Compound  Symmetry  System  expt.  Functional  Result
Be2CuScTe4  I-42m  -  -  r²SCAN  density 5.003 g/cm³; mean distance to the nearest neighbour 2.536 Å; lattice constant a 5.823 Å; lattice constant c 12.47 Å; mean distance from the Sc site to its 4 nearest neighbours 2.777 Å
Ni2GaSb  P-6m2  -  -  r²SCAN  density 8.271 g/cm³; mean distance to the nearest neighbour 2.465 Å; lattice constant a 3.805 Å; lattice constant c 4.945 Å; mean distance from the Ga site to its 6 nearest neighbours 2.505 Å
Ga2AlPTe3  Cm  -  -  r²SCAN  density 4.926 g/cm³; mean distance to the nearest neighbour 2.494 Å; lattice constant a 13.59 Å; lattice constant b 4.077 Å; lattice constant c 7.144 Å; β of the conventional cell 98.88 °
CaGaH5  F-43m  -  -  HSE  density 2.778 g/cm³; mean distance to the nearest neighbour 1.902 Å; lattice constant a 6.500 Å; mean distance from the Ca site to its 16 nearest neighbours 2.706 Å
CuAgO  Cmcm  -  -  r²SCAN  density 7.574 g/cm³; mean distance to the nearest neighbour 2.011 Å; mean distance from Cu to its 2 nearest neighbours 1.815 Å; mean distance from Ag to its 2 nearest neighbours 2.402 Å
Mg2CdZnTe4  I-42m  -  -  r²SCAN  density 4.669 g/cm³; mean distance to the nearest neighbour 2.717 Å; lattice constant a 6.408 Å; lattice constant c 12.76 Å; mean distance from the Te site to its 4 nearest neighbours 2.773 Å
Pd3Cu2AuIn6  R-3  -  -  r²SCAN  density 9.135 g/cm³; mean distance to the nearest neighbour 2.665 Å; lattice constant a 7.266 Å; lattice constant c 15.89 Å; mean distance from Au to its 8 nearest neighbours 2.784 Å; mean distance from Cu to its 8 nearest neighbours 2.708 Å
MgCd2Se3  P-3m1  -  -  r²SCAN  density 6.047 g/cm³; mean distance to the nearest neighbour 2.798 Å; lattice constant a 3.976 Å; lattice constant c 9.748 Å; mean distance from the Se site to its 6 nearest neighbours 2.813 Å
SnSi5  I-4m2  -  -  r²SCAN  density 3.216 g/cm³; mean distance to the nearest neighbour 2.410 Å; lattice constant a 3.972 Å; lattice constant c 16.96 Å; mean distance from the Sn site to its 4 nearest neighbours 2.550 Å
BaHgPH  P4/nmm  -  -  GGA-PBEsol  density 7.296 g/cm³; mean distance to the nearest neighbour 2.666 Å; lattice constant a 4.376 Å; lattice constant c 8.792 Å; mean distance from the P site to its 4 nearest neighbours 2.725 Å
Be5Ti  P6/mmm  -  -  r²SCAN  density 2.735 g/cm³; mean distance to the nearest neighbour 2.188 Å; lattice constant a 4.372 Å; lattice constant c 3.409 Å; mean distance from the Ti site to its 18 nearest neighbours 2.689 Å
Rb4Se3S  P3m1  -  -  HSE  density 3.314 g/cm³; mean distance to the nearest neighbour 2.914 Å; lattice constant a 5.491 Å; lattice constant c 11.72 Å; mean distance from the Rb site to its 6 nearest neighbours 3.503 Å
YGaN2  P3m1  -  -  GGA-PBEsol  density 5.303 g/cm³; mean distance to the nearest neighbour 2.019 Å; lattice constant a 3.518 Å; lattice constant c 5.452 Å; mean distance from the Ga site to its 4 nearest neighbours 2.049 Å
SrPdSn2Si  I4mm  -  -  r²SCAN  density 6.503 g/cm³; mean distance to the nearest neighbour 2.709 Å; lattice constant a 4.647 Å; lattice constant c 10.87 Å; mean distance from the Pd site to its first shell of neighbours 2.354 Å
Ag4H3F  I4/mmm  -  -  r²SCAN  density 7.722 g/cm³; mean distance to the nearest neighbour 1.932 Å; lattice constant a 4.930 Å; lattice constant c 8.025 Å; mean distance from the Ag site to its 6 nearest neighbours 2.318 Å
Ge4S3Se  P4/mmm  -  -  r²SCAN  density 4.774 g/cm³; mean distance to the nearest neighbour 2.689 Å; lattice constant a 3.857 Å; lattice constant c 10.88 Å; mean distance from the Ge site to its 6 nearest neighbours 2.726 Å
AlIn3P3Sb  Pm  -  -  HSE  density 4.627 g/cm³; mean distance to the nearest neighbour 2.506 Å; lattice constant a 5.938 Å; lattice constant b 4.194 Å; lattice constant c 8.447 Å; β of the conventional cell 90.30 °
Ba2InSn3  Cm  -  -  GGA-PBEsol  density 6.442 g/cm³; mean distance to the nearest neighbour 3.190 Å; lattice constant a 12.51 Å; lattice constant b 4.930 Å; lattice constant c 7.953 Å; β of the conventional cell 128.4 °
tungsten ditelluride  R3m  -  WTe2 (orthorhombic, Pmn21): density = 9.43 g/cm³ (298 K)  r²SCAN+rVV10  density 9.365 g/cm³; mean distance to the nearest neighbour 2.723 Å; lattice constant a 3.542 Å; lattice constant c 21.49 Å; mean distance from the W site to its 6 nearest neighbours 2.723 Å
RbAuC2  P42/mmc  -  -  r²SCAN  density 4.761 g/cm³; mean distance to the nearest neighbour 1.942 Å; lattice constant a 5.165 Å; lattice constant c 8.013 Å; mean distance from Rb to its 8 nearest neighbours 3.327 Å
Sn2AsSe  R-3m  -  -  GGA-PBEsol  density 6.602 g/cm³; mean distance to the nearest neighbour 2.883 Å; lattice constant a 4.083 Å; lattice constant c 20.45 Å; mean distance from the Se site to its 6 nearest neighbours 2.963 Å
Y2AsTe  R-3m  -  -  r²SCAN  density 5.853 g/cm³; mean distance to the nearest neighbour 2.938 Å; lattice constant a 4.199 Å; lattice constant c 21.20 Å; mean distance from the As site to its 6 nearest neighbours 2.870 Å
Pd8TeS  P-4  -  -  r²SCAN  density 10.47 g/cm³; mean distance to the nearest neighbour 2.429 Å; lattice constant a 5.293 Å; lattice constant c 5.721 Å; mean distance from S to its 8 nearest neighbours 2.416 Å; mean distance from Te to its 8 nearest neighbours 2.593 Å
SnGeSTe  Pmn21  -  -  r²SCAN+rVV10  density 5.454 g/cm³; mean distance to the nearest neighbour 2.670 Å; lattice constant a 4.017 Å; lattice constant b 11.60 Å; lattice constant c 4.589 Å; mean distance from Te to its 3 nearest neighbours 2.744 Å
In4BP4Bi  Imm2  -  -  r²SCAN  density 5.427 g/cm³; mean distance to the nearest neighbour 2.465 Å; lattice constant a 3.985 Å; lattice constant b 4.060 Å; lattice constant c 30.37 Å; mean distance from the B site to its 4 nearest neighbours 2.218 Å
Mg4HfSiO8  F-43m  -  -  r²SCAN  density 4.890 g/cm³; mean distance to the nearest neighbour 1.868 Å; lattice constant a 8.371 Å; mean distance from the Si site to its 4 nearest neighbours 1.689 Å
HgSnBi2  I-42d  -  -  r²SCAN  density 7.941 g/cm³; mean distance to the nearest neighbour 2.918 Å; lattice constant a 6.787 Å; lattice constant c 13.39 Å; mean distance from Bi to its 4 nearest neighbours 2.926 Å
CdHg2Zn2O5  R3m  -  -  r²SCAN  density 8.202 g/cm³; mean distance to the nearest neighbour 2.043 Å; lattice constant a 3.379 Å; lattice constant c 44.51 Å; mean distance from the O site to its 4 nearest neighbours 2.136 Å
Pb2ZnO2Br2  C2/m  -  -  r²SCAN+rVV10  density 7.505 g/cm³; mean distance to the nearest neighbour 2.289 Å; lattice constant a 11.59 Å; lattice constant b 3.871 Å; lattice constant c 7.792 Å; β of the conventional cell 121.8 °
NbW  Fd-3m  -1% uniaxial strain along [001]  -  r²SCAN  density 13.77 g/cm³; mean distance to the nearest neighbour 2.788 Å; shortest distance from W to its first shell of neighbours 2.788 Å; longest distance from W to its first shell of neighbours 2.788 Å; mean transverse strain 0.312 %
Y4RuZn3  P4/mmm  -  -  r²SCAN  density 6.202 g/cm³; mean distance to the nearest neighbour 3.026 Å; lattice constant a 3.513 Å; lattice constant c 14.17 Å; mean distance from the Zn site to its 8 nearest neighbours 3.079 Å
Na3AuO  Pm-3m  +1% biaxial strain in the (001) plane  -  r²SCAN  density 4.945 g/cm³; mean distance to the nearest neighbour 2.462 Å; shortest distance from O to its first shell of neighbours 2.258 Å; longest distance from O to its first shell of neighbours 2.290 Å; strain normal to the (001) plane -0.413 %